First-principles data

[HSE06 ΔSCF on r2SCAN+rVV10 geometries] bare amorphous Al2O3, C atom (in CH3; bonded to 3 H, and to Al of the surface) of reacted SiMe3(NMe2) (split into C4H12NSi (on Al and O) and CH3 (on Al)), coverage 0.90 per nm² (remark: not checked against measurements; one small patch, and a learned potential made the glass; other products may be lower): binding-energy offset of the C 1s XPS peak from that of C bonded to 3 H and one Si in gas-phase N-(trimethylsilyl)dimethylamine = -0.65 eV
[DFT-HSE06] cubic gallium(III) phosphide, phosphorus vacancy paired with phosphorus-site tellurium, charge +1, spin 1/2, about C1 symmetry, nucleus: P with 4 Ga at 2.35 to 2.38 Å, 2.38 Å from the atom with the most spin (remark: this charge is never the stable one): N↑ − N↓ in the atom's Voronoi cell = 0.051 electrons, integrated s spin density inside the atomic PAW sphere = 0.004 electrons, N_p↑ − N_p↓ in the atom's PAW sphere = 0.020 electrons, d-orbital spin population in the atom's PAW sphere = 0.003 electrons
[DFT-HSE06] Ga7AlAs8 (space group F-43m), Re on Ga's site, an ordered alloy, on the 4a site with 4 As neighbours at a mean 2.46 Å (remark: spin-orbit coupling matters here, and is left out; less sure for a partly filled d or f shell): transition level ε(0/1+) measured from the VBM = 0.31 eV, transition level ε(0/1+) measured down from the CBM = 1.17 eV
[PBEsol ΔSCF on HSE06+D3(BJ) geometries] monolayer WSe₂ capped with amorphous Al₂O₃, Al atom (bonded to 6 O at 1.81 to 2.08 Å; 2.0 Å from the defect's centre; 3.4 Å into the amorphous Al2O3 from the interface) at an O dangling bond (backed by one Al) (charge -1; 1.7 Å into the amorphous Al2O3 from the interface) in a stack (remark: atoms' shifts narrowly missed their lab check; one small model of the interface; includes a wider rearrangement of the stack; a bond of the stack has broken; the defect has rebonded away from its first site; the frozen core made Al's shifts 12% off in test molecules): Al 2p binding energy shift relative to the average inside the defect-free amorphous Al₂O₃ = -0.73 eV, Al 2p ΔBE (initial-state part, ref. mean BE inside a-Al₂O₃ without the defect) = -0.70 eV, final-state term in ΔE_B(Al 2p), taking the interior mean of the defect-free amorphous Al₂O₃ as zero = -0.03 eV